Computed values

Compound; Space group; Method; Remark; Energy of mixing from CsPbBr3 and CsPbI3 in the Pm-3m structure [meV/atom]
Cs2Pb2I5Br; No. 139; PBE+D3(BJ); doubtful: it includes the strain energy of another functional's geometry; 2.595
CsPbI2Br perovskite; No. 123; GGA-PBE; doubtful: the cell and its end members may not have kept one structure; 2.479